Q: What does r2SCAN give for B on Ga's site next to interstitial N in wurtzite GaN (space group P63mc) (in its lowest form at each charge) (remark: not checked against measurements)?
A: The lowest principal elastic dipole moment at charge +1 and EF = Ev (positive sign: defect expands the lattice) is -6.4 eV, the P2 (principal elastic dipole components ordered P1 ≤ P2 ≤ P3, positive = expansive), q = +1, EF = E_VBM is -3.5 eV and the elastic dipole tensor, max. principal value (q = +1, EF at VBM, > 0 for expansion) is 10.1 eV.

Task: estimate the HSE06 result for the O vacancy in alpha-quartz GeO2 (energetically preferred configuration in each charge state) (remark: not checked against measurements).
Answer: lowest principal elastic dipole moment at charge +2 and EF = Ev (positive sign: defect expands the lattice) -12.1 eV, P2 (principal elastic dipole components ordered P1 ≤ P2 ≤ P3, positive = expansive), q = +2, EF = E_VBM -0.4 eV and elastic dipole tensor, max. principal value (q = +2, EF at VBM, > 0 for expansion) 1.9 eV

Q: What does PBEsol give for interstitial Cl in c-Si (at the energy minimum of the migration path) (remark: the same calculation in r2SCAN missed its lab check)?
A: The lowest principal elastic dipole moment at charge +1 and EF = Ev (positive sign: defect expands the lattice) is 4.5 eV, the P2 (principal elastic dipole components ordered P1 ≤ P2 ≤ P3, positive = expansive), q = +1, EF = E_VBM is 5.8 eV and the elastic dipole tensor, max. principal value (q = +1, EF at VBM, > 0 for expansion) is 23.4 eV.

Q: What does DD-r2SCAN give for a defect pair of a N dopant on an O site and a Si dopant on a Ga site in β-Ga2O3 (energetically preferred configuration in each charge state) (remark: the pair may not be bound; the supercell may bias an open shell's anisotropy; not checked against measurements)?
A: The lowest principal elastic dipole moment at charge +1 and EF = Ev (positive sign: defect expands the lattice) is -5.7 eV, the P2 (principal elastic dipole components ordered P1 ≤ P2 ≤ P3, positive = expansive), q = +1, EF = E_VBM is -2.0 eV and the elastic dipole tensor, max. principal value (q = +1, EF at VBM, > 0 for expansion) is -1.8 eV.

Q: What does HSE06 give for C on Si's site next to interstitial H in 4H-SiC (space group P63mc) (in its lowest form at each charge) (remark: not checked against measurements)?
A: The lowest eigenvalue of the elastic dipole tensor in charge state 0 (positive for lattice expansion) is -13.0 eV, the P2 (q = 0), elastic dipole tensor eigenvalue with P1 ≤ P2 ≤ P3 (positive for expansion) is -10.9 eV and the maximum eigenvalue of the elastic dipole tensor Pij for q = 0 (positive = expansive) is 11.5 eV.

Q: What does HSE06 give for a Hg dopant on a Si site in β-Si3N4 (energetically preferred configuration in each charge state) (remark: the supercell may bias an open shell's anisotropy; not checked against measurements)?
A: The lowest principal elastic dipole moment at charge -1 and EF = Ev (positive sign: defect expands the lattice) is 16.7 eV, the P2 (principal elastic dipole components ordered P1 ≤ P2 ≤ P3, positive = expansive), q = -1, EF = E_VBM is 28.4 eV and the elastic dipole tensor, max. principal value (q = -1, EF at VBM, > 0 for expansion) is 29.0 eV.

Q: What does r2SCAN give for a Ca dopant on a Hf site in m-HfO2 (energetically preferred configuration in each charge state) (remark: not checked against measurements)?
A: The lowest principal elastic dipole moment at charge -2 and EF = Ev (positive sign: defect expands the lattice) is 7.4 eV, the P2 (principal elastic dipole components ordered P1 ≤ P2 ≤ P3, positive = expansive), q = -2, EF = E_VBM is 9.7 eV and the elastic dipole tensor, max. principal value (q = -2, EF at VBM, > 0 for expansion) is 18.1 eV.

Task: estimate the HSE06 result for interstitial C in bixbyite Y2O3 (at the energy minimum of the migration path) (remark: a rival form or path lies close; not checked against measurements).
Answer: lowest principal elastic dipole moment at charge +4 and EF = Ev (positive sign: defect expands the lattice) 12.8 eV, P2 (principal elastic dipole components ordered P1 ≤ P2 ≤ P3, positive = expansive), q = +4, EF = E_VBM 17.8 eV and elastic dipole tensor, max. principal value (q = +4, EF at VBM, > 0 for expansion) 19.9 eV

Task: estimate the r2SCAN result for Ga on Zn's site next to Zn on Ga's site in InGaZnO4 (space group P2/m) (with its cations ordered, in its lowest form at each charge) (remark: not checked against measurements).
Answer: lowest eigenvalue of the elastic dipole tensor in charge state 0 (positive for lattice expansion) -1.3 eV, P2 (q = 0), elastic dipole tensor eigenvalue with P1 ≤ P2 ≤ P3 (positive for expansion) 0.9 eV and maximum eigenvalue of the elastic dipole tensor Pij for q = 0 (positive = expansive) 1.6 eV

Q: What does HSE06 give for a defect pair of a C dopant on an Al site and a native O interstitial in α-Al2O3 (space group R-3c, no. 167) (energetically preferred configuration in each charge state) (remark: not checked against measurements)?
A: The lowest principal elastic dipole moment at charge -3 and EF = Ev (positive sign: defect expands the lattice) is 22.7 eV, the P2 (principal elastic dipole components ordered P1 ≤ P2 ≤ P3, positive = expansive), q = -3, EF = E_VBM is 39.6 eV and the elastic dipole tensor, max. principal value (q = -3, EF at VBM, > 0 for expansion) is 50.3 eV.

Q: What does HSE06 give for a defect pair of a Na dopant on a Zn site and the Zn vacancy in zincite (ZnO) (at the energy minimum of the migration path) (remark: the pair may not be bound; a rival form or path lies close; not checked against measurements)?
A: The lowest principal elastic dipole moment at charge -3 and EF = Ev (positive sign: defect expands the lattice) is 8.0 eV, the P2 (principal elastic dipole components ordered P1 ≤ P2 ≤ P3, positive = expansive), q = -3, EF = E_VBM is 8.1 eV and the elastic dipole tensor, max. principal value (q = -3, EF at VBM, > 0 for expansion) is 8.5 eV.

Q: What does DD-r2SCAN give for a defect pair of a Ga dopant on a Hf site and the O vacancy in hafnium zirconium oxide (HfZrO4) (space group Pc, no. 7) (ordered alloy, lowest-energy configuration for each charge state) (remark: not checked against measurements)?
A: The lowest principal elastic dipole moment at charge -1 and EF = Ev (positive sign: defect expands the lattice) is -2.6 eV, the P2 (principal elastic dipole components ordered P1 ≤ P2 ≤ P3, positive = expansive), q = -1, EF = E_VBM is 0.5 eV and the elastic dipole tensor, max. principal value (q = -1, EF at VBM, > 0 for expansion) is 5.1 eV.

Task: estimate the HSE06 result for interstitial Ag in wurtzite AlN (at the energy minimum of the migration path) (remark: not checked against measurements).
Answer: lowest principal elastic dipole moment at charge +1 and EF = Ev (positive sign: defect expands the lattice) 17.0 eV, P2 (principal elastic dipole components ordered P1 ≤ P2 ≤ P3, positive = expansive), q = +1, EF = E_VBM 18.3 eV and elastic dipole tensor, max. principal value (q = +1, EF at VBM, > 0 for expansion) 31.6 eV

Task: estimate the HSE06 result for interstitial Br in bixbyite In2O3 (at the energy minimum of the migration path) (remark: a rival form or path lies close; not checked against measurements).
Answer: lowest principal elastic dipole moment at charge +1 and EF = Ev (positive sign: defect expands the lattice) 18.4 eV, P2 (principal elastic dipole components ordered P1 ≤ P2 ≤ P3, positive = expansive), q = +1, EF = E_VBM 25.1 eV and elastic dipole tensor, max. principal value (q = +1, EF at VBM, > 0 for expansion) 35.2 eV

Q: What does r2SCAN give for a defect pair of a Hf dopant on a Zr site and the Zr vacancy in m-ZrO2 (at the energy minimum of the migration path) (remark: a rival form or path lies close; not checked against measurements)?
A: The lowest principal elastic dipole moment at charge -4 and EF = Ev (positive sign: defect expands the lattice) is 1.2 eV, the P2 (principal elastic dipole components ordered P1 ≤ P2 ≤ P3, positive = expansive), q = -4, EF = E_VBM is 6.7 eV and the elastic dipole tensor, max. principal value (q = -4, EF at VBM, > 0 for expansion) is 20.2 eV.

Q: What does RPBE give for the N vacancy in θ-TaN (remark: not checked against measurements)?
A: The minimum principal component of the elastic dipole tensor (positive = expansive) is -1.4 eV, the middle principal value of the elastic dipole tensor Pij (positive = expands the crystal) is -1.4 eV and the maximum eigenvalue of the elastic dipole tensor Pij (positive = expansive) is 2.3 eV.